First-principles data

(100)-oriented Ga4AlN3P2 surface [C2, #5], 3.8-Å-thick slab | hybrid DFT (HSE06) | ionization potential (IP): 5.0 eV
(100)-oriented InAl2As3 surface [Pmn2_1, #31], 4.1-Å-thick slab | DFT (PBEsol) | ionization potential (IP): 5.5 eV
(100)-oriented NaHgPS4 surface [I-4, #82], 9.5-Å-thick slab | HISS (remark: doubtful: the cells may differ in a second way, such as a distortion that only some of them made, so their differences needn't come from the stated change) | ionization potential (IP): 6.8 eV
CdSn2I6 [C2/m, #12], sheet, 2-layer slab | rVV10 | ionization potential (IP): 5.9 eV